First-principles data

According to r2SCAN+rVV10 on rescaled r2SCAN geometries, a P_i center in TiAlN2 [I4_1/amd, no. 141] (another low site, P takes a site of N and pushes that atom out, P next to 3 Al and 3 Ti and 2 N, host N displaced off the lattice sites, 0.08 Å from the nearest ideal N site) (remark: not checked against measurements; the small cell strains the interstitial, raising its energy) has an energy relative to r2SCAN's most stable site (P next to 3 Al, 3 Ti and 2 N, host N displaced off the lattice sites), without zero-point energy of 0.11 eV.